YOCl (P4/nmm), neutral Y vacancy, 24-atom cell by LDA → average outward breathing displacement of the defect's nearest neighbours 0.153 Å, largest displacement magnitude among host-lattice atoms 0.156 Å
HgZn2S3 (P63mc), neutral Zn vacancy (site 1 of 2), 36-atom cell by GGA-PBE → average outward breathing displacement of the defect's nearest neighbours 0.023 Å, largest displacement magnitude among host-lattice atoms 0.123 Å
AlGa<sub>3</sub>In<sub>2</sub>As<sub>6</sub> (Cm, #8), V<sub>In</sub>[0] (site 2 of 2), 36-atom host supercell by GGA-PBEsol → average outward breathing displacement of the defect's nearest neighbours -0.389 Å, largest displacement magnitude among host-lattice atoms 0.525 Å
ordered Ga<sub>0.5</sub>Al<sub>1.5</sub>O<sub>3</sub> (R3, #146), V<sub>Al</sub>[0] (site 3 of 3), 70-atom host supercell by GGA-PBE → average outward breathing displacement of the defect's nearest neighbours 0.174 Å, largest displacement magnitude among host-lattice atoms 0.185 Å
Co3Ag3Sb2 (P4mm), neutral Ag vacancy (next to 6 Ag, 2 Co and 4 Sb), 32-atom cell by GGA-PBEsol → average outward breathing displacement of the defect's nearest neighbours -0.060 Å, largest displacement magnitude among host-lattice atoms 0.158 Å
AlInMgO<sub>4</sub> (R3m, #160), V<sub>Mg</sub>[0], 28-atom host supercell by GGA-PBEsol → average outward breathing displacement of the defect's nearest neighbours 0.124 Å, largest displacement magnitude among host-lattice atoms 0.135 Å
GaInPSb (P222<sub>1</sub>, #17), V<sub>P</sub>[0], 32-atom host supercell by GGA-PBE → average outward breathing displacement of the defect's nearest neighbours 0.132 Å, largest displacement magnitude among host-lattice atoms 0.708 Å
ordered Ge<sub>0.25</sub>Si<sub>0.75</sub> (P3m1, #156), V<sub>Si</sub>[0] (site 7 of 9), 36-atom host supercell by GGA-PBEsol → average outward breathing displacement of the defect's nearest neighbours -0.272 Å, largest displacement magnitude among host-lattice atoms 0.522 Å
ordered ZnS<sub>0.8</sub>Se<sub>0.2</sub> (Cm, #8), V<sub>S</sub>[0] (site 4 of 4), 30-atom host supercell by GGA-PBEsol → average outward breathing displacement of the defect's nearest neighbours -0.241 Å, largest displacement magnitude among host-lattice atoms 0.550 Å
Al<sub>4</sub>InCuS<sub>8</sub> (R3m, #160), V<sub>S</sub>[0] (next to 3 Al and 1 In), 28-atom host supercell by GGA-PBE → average outward breathing displacement of the defect's nearest neighbours -0.117 Å, largest displacement magnitude among host-lattice atoms 1.354 Å
Al<sub>2</sub>GaInSc<sub>8</sub>N<sub>12</sub> (P-1, #2), V<sub>N</sub>[0] (site 6 of 6), 24-atom host supercell by r²SCAN → average outward breathing displacement of the defect's nearest neighbours 0.060 Å, largest displacement magnitude among host-lattice atoms 0.066 Å
Al<sub>3</sub>PAs<sub>2</sub> (P3m1, #156), V<sub>P</sub>[0], 24-atom host supercell by GGA-PBE → average outward breathing displacement of the defect's nearest neighbours -0.148 Å, largest displacement magnitude among host-lattice atoms 0.495 Å
ordered In<sub>0.75</sub>Ga<sub>0.25</sub>N (Pm, #6), V<sub>Ga</sub>[0], 32-atom host supercell by GGA-PBE → average outward breathing displacement of the defect's nearest neighbours 0.374 Å, largest displacement magnitude among host-lattice atoms 0.446 Å
ordered Mg<sub>0.5</sub>Zn<sub>0.5</sub>O (R3m, #160), V<sub>Mg</sub>[0] (site 2 of 2), 32-atom host supercell by GGA-PBE → average outward breathing displacement of the defect's nearest neighbours 0.240 Å, largest displacement magnitude among host-lattice atoms 0.245 Å
TiZr<sub>2</sub>HfO<sub>8</sub> (I-4, #82), V<sub>Hf</sub>[0], 48-atom host supercell by r²SCAN → average outward breathing displacement of the defect's nearest neighbours 0.006 Å, largest displacement magnitude among host-lattice atoms 0.244 Å
MoWS<sub>3</sub>Se (P3m1, #156), S<sub>Mo</sub>[0] (next to 6 S), 36-atom host supercell by PBE+D3(BJ) → average outward breathing displacement of the defect's nearest neighbours 0.056 Å, largest displacement magnitude among host-lattice atoms 0.098 Å
FeNi (R-3m, #166), Fe<sub>Ni</sub>[0], 32-atom host supercell by GGA-PBEsol → average outward breathing displacement of the defect's nearest neighbours 0.009 Å, largest displacement magnitude among host-lattice atoms 0.020 Å
Al<sub>10</sub>WNb (P312, #149), V<sub>Al</sub>[0] (site 4 of 5), 36-atom host supercell by GGA-PBE → average outward breathing displacement of the defect's nearest neighbours -0.021 Å, largest displacement magnitude among host-lattice atoms 0.137 Å
dimanganese arsenide (P4/nmm, #129), V<sub>Mn</sub>[0] (13-fold site), 24-atom host supercell by GGA-PBEsol → average outward breathing displacement of the defect's nearest neighbours 0.007 Å, largest displacement magnitude among host-lattice atoms 0.080 Å
GaInSSe (P-6m2, #187), V<sub>S</sub>[0], 32-atom host supercell by PBE+D3(BJ) → average outward breathing displacement of the defect's nearest neighbours -0.116 Å, largest displacement magnitude among host-lattice atoms 0.118 Å
LiH2OBr (Cmcm), neutral Li vacancy (2-fold site), 40-atom cell by GGA-PBEsol → average outward breathing displacement of the defect's nearest neighbours 0.225 Å, largest displacement magnitude among host-lattice atoms 0.228 Å
AlGaO<sub>3</sub> (Cm, #8), V<sub>Al</sub>[0] (6-fold site), 30-atom host supercell by GGA-PBE → average outward breathing displacement of the defect's nearest neighbours 0.229 Å, largest displacement magnitude among host-lattice atoms 0.407 Å
AlGaNAs (P3m1, #156), Ga<sub>Al</sub>[0] (4-fold site), 32-atom host supercell by GGA-PBE → average outward breathing displacement of the defect's nearest neighbours 0.011 Å, largest displacement magnitude among host-lattice atoms 0.022 Å
Pt2SSeTe2 (Pm), neutral S vacancy, 24-atom cell by rev-vdW-DF2 → average outward breathing displacement of the defect's nearest neighbours 0.070 Å, largest displacement magnitude among host-lattice atoms 0.176 Å